Simulation summary

We ran r2SCAN meta-GGA on NiAs-type NiBi (P63/mmc) and found that its shear modulus is 42 GPa and its Young's modulus is 110 GPa.
When HoLuS₃ (R3) (pair: Ho Lu) is calculated with PET-OMat, in a cluster expansion on structures that the potential relaxed and DFT didn't, the share of antisites at 1000 K by a learned potential's cluster expansion is 48.3 % and the ordering energy by a learned potential's cluster expansion is 2 meV per atom.
We ran r²SCAN+rVV10 on 1T-VSeS (P3m1) (remark: the magnetic order is undecided) and found that its net moment is 0.35 μB per atom.
We ran r²SCAN+rVV10 on TaI₅ (C2/m) and found that its volume is 38.8 Å³ per atom.
We ran DFT (PBE) on Rb₄OBr₂ (I4/mmm) and found that its net moment is 0.00 μB per atom.
We ran r2SCAN meta-GGA on Os₃Ir₂Cu₃ (R3m) and found that its volume is 13.4 Å³ per atom.
When CsTlBaCl₄ (I4/mmm) is calculated with r2SCAN meta-GGA, the net moment is 0.00 μB per atom.
We ran r²SCANh on Be2GeSiN4 (I-4) and found that its net moment is 0.00 μB per atom.